Simulation summary

When KLa₂O₆Ta [C2/m] (T = 300 K) is calculated with r²SCAN, the κ_L ∥ a (within one 100 nm grain) is 2.8 W/m-K, the κ_L along b in a single 100 nm grain is 3.2 W/m-K and the lattice thermal conductivity along the c axis within a single 100 nm grain is 2.2 W/m-K.

We ran HSE06+SOC on holes in CaC2 [I4/mmm] and found that its thermoelectric power at 300 K and a carrier density of 1e+18 cm⁻³ is 644 μV K⁻¹, its thermoelectric power at 300 K and a carrier density of 1e+19 cm⁻³ is 446 μV K⁻¹, its thermoelectric power at 300 K and a carrier density of 1e+20 cm⁻³ is 249 μV K⁻¹ and its thermoelectric power at 300 K and a carrier density of 1e+21 cm⁻³ is 80 μV K⁻¹.